magnesium oxide (MgO), 2D sheet by hybrid DFT (HSE06) -> calculated band gap 4.3 eV